First-principles data

formula; symmetry; case; functional; lattice constant a [Å]; lattice constant b [Å]; lattice constant c [Å]; mean distance from the doped site to its 4 nearest neighbours [Å]; change in volume per atom [%]
TlAlPAs; Pmm2; Se_P defect, substitution level 1/8; DFT (PBE); 4.141; 4.213; 6.016; 2.722; 1.824